PtAg3 (space group No. 221), at 4 GPa | WC (remark: doubtful) | D(E) averaged from about 0.2 eV below to about 0.2 eV above E_F: 0.296 states/eV per atom
Fe3Ag3O4 (space group R-3m), on the lattice of Ag3Au3O4 | PBEsol+SOC | D(E) averaged from about 0.2 eV below to about 0.2 eV above E_F: 0.718 states/eV per atom | largest single-site spin moment (m_max): 3.273 μ_B | largest absolute orbital contribution to an atom's magnetic moment: 0.107 μ_B
MgCdPt2In2 (space group No. 115) | LDA | D(E) averaged from about 0.2 eV below to about 0.2 eV above E_F: 0.415 states/eV per atom
Ag3Cu (space group No. 194), on the lattice of Pt3Cu | SOGGA | D(E) averaged from about 0.2 eV below to about 0.2 eV above E_F: 0.315 states/eV per atom
Sc3TaO (space group No. 221) | PBEsol | D(E) averaged from about 0.2 eV below to about 0.2 eV above E_F: 1.226 states/eV per atom | polycrystalline shear modulus in the Voigt-Reuss-Hill approximation: 57.95 GPa | Hill-averaged Young's modulus: 149.1 GPa | single-crystal elastic constant C11: 170.2 GPa | single-crystal elastic constant C12: 89.73 GPa | single-crystal elastic constant C44: 74.00 GPa
MgLaNi2Ga2 (space group No. 164) | HSE06 | D(E) averaged from about 0.2 eV below to about 0.2 eV above E_F: 0.453 states/eV per atom
ZrTiMoCu (space group No. 216) | HISS | D(E) averaged from about 0.2 eV below to about 0.2 eV above E_F: 0.620 states/eV per atom | ⟨v_F⟩: 4.159 10⁵ m/s
D022 VPd3 (space group No. 139) | r²SCAN | D(E) averaged from about 0.2 eV below to about 0.2 eV above E_F: 0.812 states/eV per atom | ⟨v_F⟩: 3.343 10⁵ m/s | DOS spin polarization near E_F: 42.40 % | largest single-site spin moment (m_max): 1.472 μ_B
MgTlO6Cl (space group No. 149) | WC | D(E) averaged from about 0.2 eV below to about 0.2 eV above E_F: 0.500 states/eV per atom
SnTe3 (space group No. 123) | MS-PBEl (remark: doubtful: the k-mesh, or the interpolation on it, may be too coarse) | D(E) averaged from about 0.2 eV below to about 0.2 eV above E_F: 0.474 states/eV per atom | ⟨v_F⟩: 10.20 10⁵ m/s
BaNiCuSi (space group No. 186) | HSE06 | D(E) averaged from about 0.2 eV below to about 0.2 eV above E_F: 0.415 states/eV per atom
La4CS2 (space group No. 65) | r2SCAN+SOC | D(E) averaged from about 0.2 eV below to about 0.2 eV above E_F: 0.630 states/eV per atom